KAgF3 (Pnma), (100) surface, 12.3 Å film; HSE06 hybrid DFT; WF 6.5 eV
IrAg2Zn8 (Immm), (001) surface, 11.3 Å film; DFT-LDA; WF 4.0 eV
intermetallic LaAg2Zn(11-20) (R-3m, rhombohedral), 4.6 Å thick film; DFT (PBEsol); WF 3.8 eV
intermetallic SrAl2(11-20) (P6/mmm, hexagonal), 13.9 Å thick film; r2SCAN meta-GGA; WF 3.8 eV
intermetallic Mg2Co3Ga(10-10) (P63/mmc, hexagonal), 4.2 Å thick film; DFT (PBEsol); WF 3.6 eV
intermetallic Mg5YAg6(001) (P2/m, monoclinic), 21.3 Å thick film; HSE06 hybrid DFT; WF 4.1 eV
gold bismuth antimonide (AuBi2Sb) (R-3m, rhombohedral), (10-10) surface plane, 6.2 Å thick film; EV93; WF 3.9 eV
NiFe (I41/amd), (110) surface, 9.9 Å film; DFT (PBEsol); WF 4.3 eV
Zr5Te4 (I4/m), (001) surface, 7.6 Å film; HISS; WF 3.6 eV
titanium vanadium germanide (Ti4VGe3) (I4/mcm, tetragonal), (101) surface plane, 4.4 Å thick film; HSE06 hybrid DFT; WF 3.9 eV
MoZrS2Te2 (Cm, monoclinic), two-dimensional structure, 2 layers thick; DFT-LDA (remark: doubtful); WF 5.9 eV
half-Heusler RuZrSb(110), 11.1 Å thick film; DFT-LDA; WF 4.2 eV